First-principles data

amorphous In-Ga-Zn oxide (In:Ga:Zn = 2:1:2), Zn atom (neighbours O at 1.93, 1.99 and 2.17 Å; H at 1.60 Å; nearest metal Ga at 2.82 Å; 1.6 Å from the defect) at an O vacancy holding one H (charge -1; as H on metal; the missing O was bonded to 2 In, 1 Ga and 1 Zn; nearest metals Zn at 1.9 Å, In at 2.0 Å, In at 2.5 Å, Ga at 2.6 Å and Zn at 3.2 Å)
functional: r2SCAN meta-GGA
remark: such values missed their lab check; a learned potential made the glass; metals trap two of the electrons, and in HSE06 such forms are almost never as stable as charge +1
⁶⁷Zn quadrupolar coupling constant C_Q: 31.0 MHz
quadrupolar asymmetry parameter ηQ: 0.58

amorphous 3:1:1 indium-gallium-zinc oxide, O atom (bonded to 3 In and 1 Ga; to 2 In and 2 Zn without the defect; 3.56 Å from the defect) at interstitial H (charge -1; as a hydroxyl; nearest metals In at 2.5 Å, In at 2.6 Å, In at 2.7 Å, Zn at 2.8 Å and In at 2.8 Å)
functional: LAK on r²SCAN geometries
remark: such values missed their lab check; a learned potential made the glass; metals trap two of the electrons, and in HSE06 such forms are almost never as stable as charge +1; includes a lasting rearrangement of the glass
C_Q (e²qQ/h) of ¹⁷O: -2.04 MHz

amorphous ternary oxide containing indium and zinc in a mole ratio of 1 to 2, In atom (bonded to 6 O; to 5 O without the defect; 2.41 Å from the defect) at interstitial H (charge +1; as a hydroxyl; nearest metals Zn at 2.3 Å, Zn at 2.4 Å, In at 2.4 Å, Zn at 2.4 Å and In at 2.8 Å)
functional: HSE06 on r²SCAN geometries
remark: such values missed their lab check, which had only other elements; a learned potential made the glass
¹¹⁵In NMR quadrupolar coupling parameter C_Q: 182 MHz

amorphous InGaZnO4 of low density (4.75 g/cm³), Zn atom (bonded to 4 O; 3.75 Å from the defect) at interstitial H (charge -1; as H on metal; nearest metals Ga at 1.7 Å, Zn at 1.7 Å, Zn at 3.4 Å, In at 3.6 Å and Zn at 3.6 Å)
functional: LAK on r²SCAN geometries
remark: such values missed their lab check; a learned potential made the glass; usually not the lowest form at this charge
⁶⁷Zn quadrupolar coupling constant C_Q: -27.3 MHz

phosphosilicate glass with one P to eight Si (modelled as Si32P4O74), reaction Si-O + NH3 → Si-NH2 + H-O of one molecule with one Si-O bond, at one 1.63 Å bond picked for a low transition state and for a low product, with the attacked Si bonded to 4 O, and the leaving O to 1 P and 1 Si at an angle of 155° to the bond
functional: rev-vdW-DF2 on r²SCAN+rVV10 geometries
remark: barely checked against measurements; the glass is a bond-switching model; probably about 0.2 eV too low, to judge by coupled cluster on molecules; a higher saddle may lie on the way
energy of the activated complex relative to the free gas and the bare glass: 0.43 eV
activation energy relative to the molecule's lowest-energy state next to the bond: 1.09 eV

disordered RuO2 adlayer on Ru(0001) with surface OH coverage of 3.8 per nm² (model of native RuOx on Ru), reaction Ru(tmm)(CO)3 → Ru(tmm)(CO)2* + CO (Ru(tmm)(CO)3 = tricarbonyl(trimethylenemethane)ruthenium) at a full inhibitor layer of (dimethylamino)trimethylsilane (bound by SiMe3(NMe2) + H* → SiC3H9* + C2H7N; 2.5 per nm²), less one molecule per cell,, 1.57 nm² cell, gas at 10 Pa
functional: transition-state theory on rev-vdW-DF2//r²SCAN+rVV10
remark: not checked against measurements; from a constrained structure, not a true saddle; its electronic state is in doubt; one patch of a glass that a learned potential made; the true top may be higher; with estimated vibrations
log10(r_net / s⁻¹) per site at 150 °C, competing reactions neglected: -12.1
log10(r_net / s⁻¹) per site at 250 °C, competing reactions neglected: -10.0
log10(r_net / s⁻¹) per site at 350 °C, competing reactions neglected: -8.6

SnCu3 (P63/mmc, no. 194)
functional: RPBE
remark: not checked against measurements
electron-phonon coupling constant λ: 0.327
λtr along the a axis: 0.363
transport EPC constant λtr (c axis): 0.322
logarithmically averaged phonon energy ħω_log: 10.1 meV

scandium trialuminide (Pm-3m, no. 221), substitutional Mg on the Al sublattice at an anti-phase boundary on (111), with a shift of 1/2[1-10], relative to its site in the bulk
functional: RPBE on rescaled r²SCAN geometries (VASP)
remark: not checked against measurements
E_seg (1.1 Å from the fault midplane, coordinated by 8 Al + 4 Sc): 0.079 eV
E_seg (1.1 Å from the fault midplane, coordinated by 9 Al + 3 Sc): -0.238 eV

amorphous HfSiO4, reaction Si-O + H2 → Si-H + H-O of one molecule with one Si-O bond, at one 1.6 Å bond picked for a low product, with the attacked Si bonded to 4 O, and the leaving O to 2 Si at an angle of 130° to the bond
functional: r²SCAN on r²SCAN+rVV10 geometries
remark: not checked against measurements; a learned potential made the glass; the search is unsure in glasses with a metal
energy of the pre-reaction complex relative to the gas-phase molecule and the bare glass: 0.05 eV

adlayer of CoCp on Co/Si-terminated CoSi(100), 1.17 nm² cell
functional: rev-vdW-DF2
remark: a forced packing, past saturation
work function at an adsorbate density of 5.1 nm⁻²: 4.02 eV
adsorbate Bader charge, averaged over the adlayer, at 5.1 adsorbates/nm²: -0.38 e

bare Cu(111), ordered monolayer of the phosphonic acid C11H23O3P (R-PO(OH)2 → RPO3H* + ½ H2, R = undec-10-enyl), 5.21 molecules per nm², 2 per cell
functional: BEEF-vdW on rev-vdW-DF2 geometries
remark: not checked against measurements
reaction energy per molecule relative to the uncoated surface and gas-phase molecules (negative = favorable): -1.30 eV
work function Φ of the uncoated substrate: 4.99 eV

gas-phase EI fragmentation pathway TeH(NCO) + e⁻ → Te(NCO) + H⁺ + 2e⁻
functional: PBE0-D3(BJ)//ωB97X-D3(BJ)
remark: not checked against measurements
thermochemical reaction threshold ΔE(0 K): 16.14 eV